With DFT-r2SCAN, we obtain for orthorhombic YbNiGa2 (space group Cmcm) a bulk modulus of 81 GPa.